DFT results

1. iPr-amd ligand loss from adsorbed Al(iPr-amd)Cl2, giving AlCl2* + iPr-amd* on Al-terminated NiAl(100), iPr-amd: N,N'-diisopropylacetamidinate: harmonic transition-state theory on optB88-vdW//rev-vdW-DF2 (remark: the same calculation in rev-vdW-DF2 missed its lab check on barriers; the barrier may be far too high, as the path may not begin at the reactant's lowest pose) log10 of the forward rate constant in s⁻¹ at 200 °C 7.6, log10 of the forward rate constant in s⁻¹ at 300 °C 8.7, log10 of the forward rate constant in s⁻¹ at 400 °C 9.4, lg(k_rev/s⁻¹) at 300 °C, site-normalised, unit coverages 5.9, log10 of the reactive uptake coefficient per gas-surface collision at T = 300 °C 0.0
2. an Al vacancy near the interface of SiO2 on the polar faces of Al0.25Ga0.75N, 5.9 Å into the Al0.25Ga0.75N from interface 1, the metal face, (0001), of Al0.25Ga0.75N against SiO2, at a site bonded to 4 N: HISS (remark: one site in one model; shallow levels aren't counted; the defect moves or rebonds away from this site; includes a wider rearrangement of the stack; a broken-symmetry spin state) equilibrium charge state with EF = E_VBM of Al0.25Ga0.75N 4 e, stable charge state for the Fermi level at the Al0.25Ga0.75N conduction band minimum -3 e